DFT results

When SiMe3(OH) adsorbed on bare Ir(111) (coverage 0.98 per nm², intact) is calculated with vdW-DF2, the shortest bond from adsorbate O to surface Ir is 2.41 Å.